transition-state theory on HSE06-D3(BJ)//r2SCAN+rVV10 run on amorphous HfO2 bearing 6.7 fluorine atoms per square nanometer, reaction Ru(EtCp)2 → Ru(EtCp)* + EtCp* (Ru(EtCp)2 = bis(ethylcyclopentadienyl)ruthenium) at a full inhibitor layer of aniline (bound by aniline → aniline*; 3.3 per nm²), surface cell area 1.19 nm², p = 10 Pa (remark: not checked against measurements; from a constrained structure, not a true saddle; one patch of a glass that a learned potential made; the final products' energy is unknown; the slab has a lower form; with estimated vibrations) finished: log10 of the net rate per site in s⁻¹, ignoring competing reactions (150 °C) = -50.0, log10 of the net rate per site in s⁻¹, ignoring competing reactions (250 °C) = -40.7, log10 of the net rate per site in s⁻¹, ignoring competing reactions (350 °C) = -34.3
rev-vdW-DF2//r2SCAN+rVV10 run on clean Cu(111) surface, reaction [C3H3N2]* + Ru(tmm)(CO)3 → [C3H3N2]Ru(tmm)(CO)2* + CO (Ru(tmm)(CO)3 = tricarbonyl(trimethylenemethane)ruthenium) at a full inhibitor layer of imidazole (bound by imidazole → C3H3N2* + ½ H2; 6.1 per nm²), surface cell area 1.48 nm² (remark: not checked against measurements; from a constrained structure, not a true saddle) finished: transition-state energy (relative to the separated reactants) = 2.77 eV, activation barrier (from the adsorbed state) = 3.16 eV
optB88-vdW//r2SCAN+rVV10 run on bare Ru(0001), reaction Hf(NMe2)4 → Hf(NMe2)3* + NMe2* (Hf(NMe2)4 = tetrakis(dimethylamido)hafnium) at a full inhibitor layer of 1,2-ethanedithiol (bound by ethanedithiol → C2H5S2* + ½ H2; 3.2 per nm²), less one molecule per cell,, 1.57 nm² cell (remark: not checked against measurements; the inhibitors move aside, over an unknown barrier) finished: reaction energy (from the separated reactants to the adsorbed products) = -0.60 eV
optB88-vdW//r2SCAN+rVV10 run on clean W(110) surface, tris(tert-butoxy)(hydroxy)silane adsorbed on a full inhibitor layer of (dimethylamino)trimethylsilane (bound by SiMe3(NMe2) → SiC5H14N* + ½ H2; 2.0 per nm²), less one molecule per cell,, surface cell area 1.48 nm² (remark: not checked against measurements) finished: molecular adsorption energy (negative if bound) = -1.67 eV
transition-state theory on r2SCAN+rVV10 run on clean TiN(100), reaction [C8H17S]* + Ru(tmm)(CO)3 → [C8H17S]Ru(tmm)(CO)2* + CO (Ru(tmm)(CO)3 = tricarbonyl(trimethylenemethane)ruthenium) at a full inhibitor layer of 1-octanethiol (bound by OctSH → C8H17S* + ½ H2; 5.6 per nm²), surface cell area 1.78 nm², p = 10 Pa (remark: not checked against measurements; a structure isn't fully relaxed; from a constrained structure, not a true saddle; with estimated vibrations) finished: log10 of the prefactor of the reaction from the adsorbed state in s⁻¹ (250 °C) = 11.3, log10 of the rate constant of the reaction from the adsorbed state in s⁻¹ (250 °C) = -101.8
transition-state theory on rev-vdW-DF2//r2SCAN+rVV10 run on non-crystalline SiO2 with 4.1 surface OH groups per square nanometer, reaction [C2H3O2]* + CoCp(CO)2 → [C2H3O2]Co(C5H5)(CO)* + CO (CoCp(CO)2 = dicarbonyl(cyclopentadienyl)cobalt) at a full inhibitor layer of acetic acid (bound by AcOH + OH* → C2H3O2* + H2O; 3.4 per nm²), surface cell area 1.45 nm², p = 10 Pa (remark: not checked against measurements; an unconfirmed saddle; one patch of a glass that a learned potential made; the slab has a lower form; with estimated vibrations) finished: log10 of the net rate per site in s⁻¹, ignoring competing reactions (150 °C) = -17.9, log10 of the net rate per site in s⁻¹, ignoring competing reactions (250 °C) = -14.2, log10 of the net rate per site in s⁻¹, ignoring competing reactions (350 °C) = -11.9